Simulation summary

With r²SCAN+rVV10, we obtain for a configurationally random alloy of Sn(Se1−xTex)2 (x = 0.1295) (P-3m1, no. 164) an E_f of -0.40 eV atom⁻¹.